Compound; Case; Method; Remark; Minimum H(molecule)–O(surface) distance [Å]; z-position of the precursor Co relative to the top heavy atom of the undisturbed layer [Å]; Bader net charge of the adsorbate [e]
SiOCH, modeled as methylated amorphous SiO₂ with 2.8 Si-CH₃ and 1.4 OH per nm²; "bis(cyclopentadienyl)cobalt adsorbed on a full inhibitor layer of (dimethylamino)trimethylsilane (bound by SiMe3(NMe2) + H* → SiC3H9* + C2H7N; 0.7 per nm²), 1.45 nm² of surface per supercell"; r²SCAN+rVV10; "one patch of a glass that a learned potential made; the slab may have a lower form"; 2.40; 0.3; 0.01